Simulation summary

* BiSbSe6Y2 (Pm), at the lattice parameters of Y2BiSbS6: DFT (PBEsol) calculated VBM–CBM gap 0.46 eV
* D022 TaPd3 (I4/mmm), +1.5% biaxial strain in the (001) plane: TM calculated VBM–CBM gap 0.00 eV
* Ge2Lu2O7 (C2/m): HSE06 hybrid DFT calculated VBM–CBM gap 5.74 eV
* intermetallic TaAl2 (Pmmn): HISS calculated VBM–CBM gap 0.00 eV
* CaSn2Te3 (calcium tin telluride) (P-3m1): TPSS calculated VBM–CBM gap 0.67 eV
* AlIn3P3Sb (Pm), -1.2% uniaxial strain along [100]: TASK calculated VBM–CBM gap 1.30 eV
* intermetallic CuAl (Pm-3m), +0.8% biaxial strain parallel to (001): HSE06 hybrid DFT calculated VBM–CBM gap 0.00 eV [lab value: unstrained CuAl (body-centered orthorhombic): band gap = 0 eV (metallic, no gap)]
* Mn3ZnS2Te2 (R3m): N12 (remark: not the ground state) calculated VBM–CBM gap 0.00 eV
* Mn2Fe2In3Ga (Fmmm): DFT (PBEsol) (remark: not the ground state) calculated VBM–CBM gap 0.00 eV
* Sr2TiSnO6 (strontium titanium tin oxide) (I4/m): revM06 calculated VBM–CBM gap 7.02 eV
* Cd2O2PbS2Sr (P3m1): HSE03 calculated VBM–CBM gap 2.55 eV
* intermetallic Ca2ReNi2 (C2/m), at the lattice parameters of Ca2MnNi2: r2SCAN meta-GGA calculated VBM–CBM gap 0.00 eV